Crystal & System & Method & Total spin population on the Al atoms [electrons] & Total spin population on the Cd atoms [electrons] & Total spin population on the N atoms [electrons] \\
\hline
AlN & substitutional Cd impurity at the Al site, spin-1/2 defect with charge 0 in a roughly C_3v configuration & PBEsol on HSE06 geometries & 0.02 & 0.06 & 0.92 \\